First-principles data

Within DFT (PBEsol), a substitutional arsenic impurity at the nitrogen site (site 2 of 2) in orthorhombic beryllium silicon nitride (site fraction 1/32) (remark: doubtful: the cell isn't fully relaxed) is found to have an energy of substitution of 6.4 eV.

F substituting for S (4-fold site) in Mo3S4 (space group R-3) (1 in 16) was studied in DFT-LDA (remark: doubtful: it includes the strain energy of another functional's geometry), where its energy of substitution equals -0.6 eV.

Mo substituting for Zr in Hf3Zr3IrSb2 (space group P31m) (1 in 9) was studied in r2SCAN meta-GGA, where its energy of substitution equals 2.0 eV.

A substitutional lithium impurity at the silver site in AgAl₇ (space group No. 225) (site fraction 1/4) was studied in rVV10, where its energy of substitution equals -0.4 eV.